Calculated properties

When Co on Si's site in TaSi2 (space group P6222) is calculated with RPBE (remark: not checked against measurements; it's magnetic in only some functionals), the formation energy relative to the most stable Co site in the extreme Ta-rich limit, where a native defect has zero formation energy is 0.00 eV, the formation energy relative to the most stable Co site in the extreme Si-rich limit, where a native defect has zero formation energy is 2.72 eV and the formation energy above that of the most favorable Co site, for chemical potentials at the middle of their allowed range is 0.00 eV.
We ran r²SCAN+rVV10 on lead-doped ZrO2, monoclinic P21/c polymorph, 3.12% cation-site substitution, 1.56% of O sites vacant as compensation (relaxed lattice parameters and positions (zero stress), one Zr31PbO63 SQS, no configurational averaging) and found that its one third of the trace of the static dielectric tensor at fixed strain is 20.4, its lowest principal clamped static permittivity ε^S is 16.8, its intermediate principal value of the clamped static dielectric tensor is 21.6 and its largest principal static dielectric constant at fixed strain is 22.8.
When the gas-phase dissociative ionization e⁻ + AlMe(Me-amd) → Al(Me-amd) + CH3⁺ + 2 e⁻ (Me-amd: N,N'-dimethylacetamidinato) is calculated with B2GP-PLYP-D3(BJ)//ωB97X-D3(BJ) (remark: not checked against measurements), the thermochemical reaction threshold ΔE(0 K) is 11.79 eV.
We ran r²SCAN+rVV10 on Mo(110) with 25% of its top-layer atoms replaced by Au (remark: the added element's arrangement is assumed) and found that its vacuum work function is 4.82 eV.
When a neutral P vacancy in MoP (space group P-6m2) is calculated with optB86b-vdW on r²SCAN geometries (remark: not checked against measurements), the E_form vs. elemental bulk P is 3.13 eV.
We ran transition-state theory on rev-vdW-DF2//r²SCAN+rVV10 on the reaction O-H* + Hf(OtBu)4 → O-Hf(OtBu)3* + tBuOH (Hf(OtBu)4 = tetrakis(tert-butoxo)hafnium) at a full inhibitor layer of butylphosphonic acid (bound by BuPO3H2 + OH* → PC4H10O3* + H2O; 3.4 per nm²), less one molecule per cell, on amorphous SiO2 with 4.1 OH/nm² (1.45 nm² surface unit cell, gas-phase pressure of 10 Pa) (remark: not checked against measurements; from a constrained structure, not a true saddle; one patch of a glass that a learned potential made; the slab has a lower form; with estimated vibrations) and found that its log k (base 10, k in s⁻¹) for the surface reaction from the adsorbed state at 250 °C is -6.7.
We ran B2GP-PLYP-D3(BJ)//ωB97X-D3(BJ) on the gas-phase dissociative electron attachment e⁻ + Sn(tBu)(NMe2) → Sn(tBu) + NMe2⁻ (remark: not checked against measurements) and found that its thermochemical reaction threshold ΔE(0 K) is 2.26 eV.
We ran DFT (r2SCAN) on InAs (F-43m) with Be on 1.56% of the In sites (2.8×10²⁰ cm⁻³) (periodic array of neutral dopants, at the undoped r2SCAN+rVV10 lattice, no spin-orbit coupling) (remark: the same calculation in HSE06 missed its lab check) and found that its shift of the absorption edge to higher energy is 0.262 eV, its hole effective mass from the plasma frequency is 0.477 mₑ and its unscreened Drude plasma energy is 0.896 eV.
When gaseous ZnMe(NMe2) (name: (dimethylamido)(methyl)zinc) is calculated with CCSD(T)//ωB97X-D3(BJ) (remark: not checked against measurements; the ion is at best metastable), the EA_ad is -0.33 eV and the first VDE of the corresponding monoanion is 0.61 eV.
We ran r²SCAN+rVV10 on an In atom (in C2H6In; bonded to 2 C, and to 3 Ir of the surface) of the adsorbed product of the step InMe3 → InMe2* + Me* on pristine Ir(111) (surface coverage 0.98 nm⁻²) (remark: the product may have lower forms) and found that its bonded In–C distance is 2.18 Å, its distance from In to the nearest surface Ir atom is 2.81 Å, its largest In(adsorbate)–Ir(surface) bond distance is 2.90 Å and its height z (z = 0 at the top heavy atom of the adsorbate-free surface) is 2.4 Å.
We ran DD-PBE0 on HSE06 geometries on Mn on Si's site in beta-Si3N4 (space group P63/m) (charge -1, spin 2, about Cs symmetry, nucleus: Si with 4 N at 1.67 to 1.75 Å, 3.08 Å from the atom with the most spin, mean of 4 alike) and found that its local spin population from Voronoi analysis is 0.014 electrons.
We ran ωB97M-V//ωB97X-D3(BJ) on gaseous InOBr (name: bromooxoindium) (remark: not checked against measurements; spin-contaminated) and found that its first VDE of the corresponding monoanion is 3.20 eV.
When the rubidium–barium neutral-atom pair in isolation (CM-frame energies, classical scattering off the repulsive wall of the lowest electronic state found) is calculated with scalar-relativistic PBE0 (remark: not checked against measurements), the transport cross section at 100 eV is 6.10 Å², the transport cross section at 300 eV is 3.62 Å², the transport cross section at 1000 eV is 1.89 Å² and the transport cross section at 3000 eV is 0.998 Å².
When the gas-phase protolysis ZrCl4 + HI → ZrCl3I + HCl is calculated with ωB97X-D3(BJ), the activation entropy at 298 K and 1 bar relative to the separated reactants on the singlet surface is -132.7 J/(mol K) and the zero-point energy correction to the activation enthalpy from separated reactants (singlet pathway) is -2.6 kJ mol⁻¹.
We ran ωB97X-D3(BJ) on gaseous MnMe(CO)4⁺ (quartet, cation of: tetracarbonyl(methyl)manganese) (remark: a ground state's spin is unsure) and found that its distance from the Mn centre to the nearest ligand C atom is 2.025 Å, its longest center-to-ligand Mn–C distance is 2.238 Å, its smallest C–Mn–C bond angle is 86 ° and its maximum C–Mn–C valence angle is 179 °.
When the platinum–vacancy pair moving on the titanium sublattice in C54 TiSi2 (path: the lowest for long-range travel along one line) is calculated with DFT (r2SCAN) (remark: a rival form or path lies close; not checked against measurements), the activation volume for migration (positive when the barrier increases with pressure) is 9.4 Å3, the slope of migration energy vs. tensile biaxial strain in the (001) plane is -136 meV/% and the strain sensitivity of the diffusion (migration) barrier, ∂E_m/∂ε, uniaxial stress along [100], tension positive is -68 meV/%.
When a Zn atom (bonded to 4 O; 2.50 Å from the defect) at an O vacancy (charge 0; the missing O was bonded to 1 Ga and 2 Zn; nearest metals Zn at 1.7 Å, Ga at 1.9 Å, Zn at 2.5 Å, Zn at 3.3 Å and Ga at 3.8 Å) in InGaZnO4 (amorphous, low density, 5.53 g/cm³) is calculated with DFT (r2SCAN) (remark: not checked against measurements; a learned potential made the glass; it may ionize in a larger cell; with the core hole its sign may differ), the initial-state zinc 1s core-electron binding energy minus its mean value in the film without defects is 0.12 eV and the initial-state Zn 1s core-level shift (CLS) from the same atom's binding energy in the pristine structure is 0.49 eV.
When the gas-phase DEA channel GeF(OH)3 + e⁻ → GeF(OH)2⁻ + OH is calculated with r²SCAN-D4//ωB97X-D3(BJ) (remark: not checked against measurements), the thermochemical reaction threshold ΔE(0 K) is 1.50 eV.
When gaseous HfF3(NMe2) (name: (dimethylamido)trifluorohafnium) is calculated with binary-encounter-Bethe (BEB) theory on Hartree-Fock orbitals with an ωB97M-V threshold (remark: not checked against measurements; Hartree-Fock's electronic state may differ from DFT's), the total ionization cross section at an incident electron energy of 10 eV is 0.130 Å², the total ionization cross section at an incident electron energy of 12 eV is 0.425 Å², the total ionization cross section at an incident electron energy of 15 eV is 0.935 Å², the total ionization cross section at an incident electron energy of 20 eV is 2.89 Å², the total ionization cross section at an incident electron energy of 30 eV is 7.04 Å² and the total ionization cross section at an incident electron energy of 50 eV is 11.1 Å².
When an O atom (bonded to 2 In and 1 Ga; 3.40 Å from the defect) at interstitial H (charge -1; as H on metal; nearest metals In at 1.7 Å, In at 3.1 Å, In at 3.2 Å, Ga at 3.4 Å and Ga at 3.5 Å) in a-In–Ga–Zn–O with cation ratio In:Ga:Zn = 2:2:1 is calculated with HSE06 on r²SCAN geometries (remark: such values missed their lab check; a learned potential made the glass; usually not the lowest form at this charge; includes a lasting rearrangement of the glass), the ¹⁷O quadrupolar coupling constant C_Q is 6.23 MHz.
When the gas-phase dissociation PHF → PF + H is calculated with B2GP-PLYP-D3(BJ)//ωB97X-D3(BJ) (remark: not checked against measurements), the dissociation energy at 0 K is 2.99 eV.
We ran rev-vdW-DF2 on Co(CO) adsorbed on Co/Si-terminated CoSi(100) precovered with 12.8 Si per nm² (1.17 nm² cell) and found that its minimum adsorbate–surface Co–Si distance is 2.26 Å, its nearest-neighbour distance from adsorbate Co to surface Co is 2.57 Å, its d(Co–C) in the adsorbate is 1.75 Å and its d(C–O) in the adsorbate is 1.16 Å.
We ran DFT (r2SCAN) on a Ga atom (bonded to 5 O; 2.66 Å from the defect) at interstitial H (charge -1; as a hydroxyl; nearest metals Ga at 2.5 Å, In at 2.6 Å, Ga at 2.7 Å, In at 2.7 Å and In at 3.5 Å) in a-In-Ga-O (cation ratio In:Ga = 1:2) (remark: such values missed their lab check; a learned potential made the glass; metals trap two of the electrons, and in HSE06 such forms are almost never as stable as charge +1; includes a lasting rearrangement of the glass) and found that its nuclear quadrupole coupling constant C_Q of ⁷¹Ga is 12.7 MHz and its electric-field-gradient (EFG) asymmetry η is 0.80.
When an O atom (neighbours Zn at 1.92 Å (which has 4 O), In at 2.20 Å (6 O), In at 2.28 Å (6 O), In at 2.31 Å (6 O); H at 2.24 Å; 2.24 Å from the defect) at interstitial H (charge 0; as H on metal; nearest metals Zn at 1.7 Å, Zn at 1.8 Å, In at 2.3 Å, In at 2.7 Å and Zn at 3.5 Å) in a-In-Zn-O (cation ratio In:Zn = 1:2) is calculated with DFT (r2SCAN) (remark: a learned potential made the glass; this form is never the stable one in HSE06), the s-projected atomic spin population (PAW sphere) is 0.005 electrons and the p-electron spin moment of the atom within its PAW sphere is 0.118 electrons.
When t-phase ZrO2 (P42/nmc) with 3.12% Ca (cation-site basis) and 1.56% compensating O vacancies (O-site basis) (relaxed lattice parameters and positions (zero stress), one Zr31CaO63 SQS, no configurational averaging) is calculated with r²SCAN+rVV10 (remark: this method missed its lab check), the one third of the trace of the static dielectric tensor at fixed strain is 45.6, the lowest principal clamped static permittivity ε^S is 19.8, the intermediate principal value of the clamped static dielectric tensor is 56.1 and the largest principal static dielectric constant at fixed strain is 60.8.
When the reaction CH2CCH* → CHCCH* + H* on Si-terminated PtSi(011) (axes b < a < c) is calculated with optB88-vdW//rev-vdW-DF2 (remark: the same calculation in rev-vdW-DF2 missed its lab check), the activation energy from the adsorbed reactant is 1.06 eV.
We ran HSE06//r²SCAN+rVV10 on HF-treated TiO2 anatase (101) (bare before treatment, 3.4 HF/nm² adsorbed) (1.16 nm² surface cell) (remark: a rebuilt layer, which a real surface needn't reach) and found that its E_v of the slab relative to E_vac is -8.62 eV and its lowest empty electronic level of the slab, measured from vacuum is -4.76 eV.
We ran harmonic transition-state theory on optB88-vdW//rev-vdW-DF2 on the reaction SiHF* → SiF* + H* on Si-terminated tetragonal MoSi2(112) (remark: the same calculation in rev-vdW-DF2 missed its lab check on barriers; the surface itself rearranges) and found that its log10 k_f(200 °C) in s⁻¹ is 5.1, its log10 k_f(300 °C) in s⁻¹ is 6.3, its log10 k_f(400 °C) in s⁻¹ is 7.3 and its 300 °C reverse rate constant per site at unit coverages, log10(k/s⁻¹) is 6.0.
We ran scalar-relativistic r²SCAN on an isolated pair of neutral Ca and Sb atoms (lowest electronic state found, spin-unrestricted) and found that its expectation value of S² at a separation of 0.25 Å is 1.43, its expectation value of S² at a separation of 0.3 Å is 0.76, its expectation value of S² at a separation of 0.35 Å is 3.75, its expectation value of S² at a separation of 0.4 Å is 3.76, its expectation value of S² at a separation of 0.45 Å is 0.76 and its expectation value of S² at a separation of 0.5 Å is 3.76.
When a tin-on-antimony substitution in AlSb (q = -1, defect density 1×10²⁰ cm⁻³, without phonon-carrier scattering) is calculated with PBEsol (partly with r²SCAN force constants) + T-matrix and Boltzmann transport (remark: the same calculation in r2SCAN missed its lab check on dopants that give free carriers; the change in the bonds probably reaches beyond the atoms calculated), the κ_L (300 K, defect mass perturbation only) is 40.7 W m⁻¹ K⁻¹.
When an unsupported (100) nanosheet comprising 8 cationic layers of t-HfO2 (P42/nmc) (indices for (a, b, c) = (3.6, 3.6, 5.2) Å, 1 HF(ads) per 37 Å² on each side) is calculated with PBEsol on r²SCAN+rVV10 geometries (remark: not checked against measurements; it may have no barrier to the lower form; sensitive to the arrangement of H; only metastable), the magnitude of the vacuum-level step across the film is 0.01 eV.
When a surface Cu atom (bonded to H and 9 Cu, and to Si of the adsorbate; 0.1 Å above the adsorbate-free surface's top heavy atom; one of 4 alike) beside intact adsorbed trisilylamine on pristine Cu(111) (surface coverage 1.14 nm⁻²) is calculated with RPBE ΔSCF on r²SCAN+rVV10 geometries (remark: its lab check passed, but had no case like this), the Fermi-referenced Cu 2p3/2 XPS binding energy calibrated to a single measured peak is 933.31 eV and the E_B(Cu 2p3/2) − E_B(substrate Cu 2p3/2) is 0.50 eV.